Simulation summary

crystal  symmetry  case  functional  HSE06 density-of-states hole mass mdh [mₑ]
Al₄CdSb₄S  #82  -  HSE06 with spin-orbit coupling where it matters, at 300 K  0.69
SnAu₂CdTe₂Se₂  #5  -  HSE06 with spin-orbit coupling where it matters, at 300 K  0.83
Ag₃Ge₅P₆  #217  -  HSE06 with spin-orbit coupling where it matters, at 300 K  5.34
SnCd₂SiP₄  #82  -  HSE06 with spin-orbit coupling where it matters, at 300 K  0.84
HfLa₂Se₅  #62  -  HSE06 with spin-orbit coupling where it matters, at 300 K  0.45
BeCdS₂  #33  -  HSE06 with spin-orbit coupling where it matters, at 300 K  1.08
Cd₂HgS₃  #9  -  HSE06 with spin-orbit coupling where it matters, at 300 K  1.70
SnCu₂Tl₂Te₄  #42  -  HSE06 with spin-orbit coupling where it matters, at 300 K  0.91
InAg₂BSe₄  #82  -  HSE06 with spin-orbit coupling where it matters, at 300 K  1.85
Al₂CuAgTe₄  #82  -  HSE06 with spin-orbit coupling where it matters, at 300 K  0.58
Be₄CdTe₅  #82  carriers: holes  HSE06 with spin-orbit coupling where it matters, at 300 K  0.68
marcasite-type RuP2  Pnnm  -  HSE06 with spin-orbit coupling where it matters, at 300 K  0.84
AgCd2InSe4  I-42m  -  HSE06 with spin-orbit coupling where it matters, at 300 K  0.68
In₂BaP₂  #11  -  HSE06 with spin-orbit coupling where it matters, at 300 K  0.93
GaCd₂CuTe₄  #121  -  HSE06 with spin-orbit coupling where it matters, at 300 K  0.41
InCu₂BS₄  #82  -  HSE06 with spin-orbit coupling where it matters, at 300 K  4.29
In₅As₃Se₃  #8  carriers: holes  HSE06 with spin-orbit coupling where it matters, at 300 K  0.63
Al₂Ga₄O₉  #165  carriers: holes  HSE06 with spin-orbit coupling where it matters, at 300 K  6.58
SnGa₄Sb₂Te  #121  -  HSE06 with spin-orbit coupling where it matters, at 300 K  0.46
chalcopyrite BeGeAs₂  -  -  HSE06 with spin-orbit coupling where it matters, at 300 K  0.40
BaAgTeF  P4/nmm  -  HSE06 with spin-orbit coupling where it matters, at 300 K  1.05
Cd2P3Cl  C2/c  -  HSE06 with spin-orbit coupling where it matters, at 300 K  0.86
ordered PbTe₀.₅S₀.₅  #166  -  HSE06 with spin-orbit coupling where it matters, at 300 K  0.08
GaCdSbTe  #31  carriers: holes  HSE06 with spin-orbit coupling where it matters, at 300 K  0.30